Calculated properties

| Formula | Space group | Method | States at Fermi level with spin-orbit coupling [per eV per atom] | Cohesive energy with spin-orbit coupling [eV/atom] |
|---|---|---|---|---|
| HfTiRu | Imma | DFT-r2SCAN | 0.85 | 6.11 |